Simulation summary

According to DFT (r2SCAN), Sr₃GaGe₃ (C2/m) has a gallium 4s occupation number per atom of 1.2, a normalized first moment of the occupied Ga 4s projected density of states about EF of -6.82 eV, a gallium 4p occupation number per atom of 2.3, a normalized first moment of the occupied Ga 4p projected density of states about EF of -3.62 eV, a germanium 4s occupation number per atom of 1.6 and a normalized first moment of the occupied Ge 4s projected density of states about EF of -8.35 eV.
At the r2SCAN+rVV10 level, Sr₆Te₃SeS₂ (C2/m) shows a sulfur 3p occupation number per atom of 5.4 and a mean energy of the filled sulfur 3p states measured from the valence band edge of -2.00 eV.
At the DFT (r2SCAN) level, Ti₄Nb₃ (P2₁/m) shows a titanium 3d occupation number per atom of 2.9, a normalized first moment of the occupied Ti 3d projected density of states about EF of -1.14 eV, a niobium 4d occupation number per atom of 4.4 and a normalized first moment of the occupied Nb 4d projected density of states about EF of -1.63 eV.
At the DFT (r2SCAN) level, SrLaAgZn (P4mm) shows a zinc 3d occupation number per atom of 10 and a normalized first moment of the occupied Zn 3d projected density of states about EF of -7.22 eV.
According to DFT (r2SCAN), Sr₇Al₃N₂ (Cmmm) has an aluminum 3p occupation number per atom of 3.0, a normalized first moment of the occupied Al 3p projected density of states about EF of -0.92 eV, a nitrogen 2p occupation number per atom of 4.9 and a normalized first moment of the occupied N 2p projected density of states about EF of -1.49 eV.
At the DFT (r2SCAN) level, LaIn (Cmcm) shows an indium 5p occupation number per atom of 2.1 and a normalized first moment of the occupied In 5p projected density of states about EF of -1.93 eV.
At the DFT (r2SCAN) level, Ca2Au3Sn5 (Cmc21) shows a gold 5d occupation number per atom of 9.6, a normalized first moment of the occupied Au 5d projected density of states about EF of -5.36 eV, a tin 5s occupation number per atom of 1.7, a normalized first moment of the occupied Sn 5s projected density of states about EF of -7.30 eV, a tin 5p occupation number per atom of 2.9 and a normalized first moment of the occupied Sn 5p projected density of states about EF of -3.29 eV.
At the DFT (r2SCAN) level, Ti₂Ni₂Rh₂GaAl (P4̄m2) shows a gallium 4s occupation number per atom of 1.2, a normalized first moment of the occupied Ga 4s projected density of states about EF of -7.69 eV, a gallium 4p occupation number per atom of 2.6, a normalized first moment of the occupied Ga 4p projected density of states about EF of -3.78 eV, an aluminum 3p occupation number per atom of 2.5 and a normalized first moment of the occupied Al 3p projected density of states about EF of -3.75 eV.
At the DFT (r2SCAN) level, BaMnAgP (P4/nmm) shows a barium 5p occupation number per atom of 6.0, a normalized first moment of the occupied Ba 5p projected density of states about EF of -14.49 eV, a manganese 3d occupation number per atom of 5.6, a normalized first moment of the occupied Mn 3d projected density of states about EF of -3.67 eV, a silver 4d occupation number per atom of 9.9 and a normalized first moment of the occupied Ag 4d projected density of states about EF of -4.88 eV.
According to DFT (r2SCAN), SrIr (P6₃/mmc) has an iridium 5d occupation number per atom of 8.3 and a normalized first moment of the occupied Ir 5d projected density of states about EF of -2.38 eV.
At the DFT (r2SCAN) level, V2CrGe (P42/mmc) shows a vanadium 3d occupation number per atom of 4.0, a normalized first moment of the occupied V 3d projected density of states about EF of -1.65 eV, a chromium 3d occupation number per atom of 5.2, a normalized first moment of the occupied Cr 3d projected density of states about EF of -2.02 eV, a germanium 4s occupation number per atom of 1.3 and a normalized first moment of the occupied Ge 4s projected density of states about EF of -9.80 eV.
According to DFT (r2SCAN), ScHf2Ti3N6 (C2/m) has a nitrogen 2p occupation number per atom of 4.2 and a normalized first moment of the occupied N 2p projected density of states about EF of -5.36 eV.
At the DFT (r2SCAN) level, Sc₆CuIn₂ (P6̄2m) shows a scandium 3d occupation number per atom of 1.8, a normalized first moment of the occupied Sc 3d projected density of states about EF of -1.23 eV, a copper 3d occupation number per atom of 9.6, a normalized first moment of the occupied Cu 3d projected density of states about EF of -3.59 eV, an indium 5s occupation number per atom of 1.3 and a normalized first moment of the occupied In 5s projected density of states about EF of -5.76 eV.
At the DFT (r2SCAN) level, VW₂Al₈ (C2/m) shows a vanadium 3d occupation number per atom of 4.2, a normalized first moment of the occupied V 3d projected density of states about EF of -1.47 eV, a tungsten 5d occupation number per atom of 5.4, a normalized first moment of the occupied W 5d projected density of states about EF of -2.19 eV, an aluminum 3p occupation number per atom of 2.2 and a normalized first moment of the occupied Al 3p projected density of states about EF of -4.01 eV.
According to DFT (r2SCAN), EuGdMg₂ (P4/mmm) has a gadolinium 4f occupation number per atom of 7.0 and a normalized first moment of the occupied Gd 4f projected density of states about EF of -5.77 eV.
At the DFT (r2SCAN) level, LaIrPtAl₂ (P4/nmm) shows a lanthanum 5d occupation number per atom of 2.1, a normalized first moment of the occupied La 5d projected density of states about EF of -2.88 eV, a lanthanum 4f occupation number per atom of 0.2, a normalized first moment of the occupied La 4f projected density of states about EF of -2.20 eV, an iridium 5d occupation number per atom of 8.1 and a normalized first moment of the occupied Ir 5d projected density of states about EF of -2.96 eV.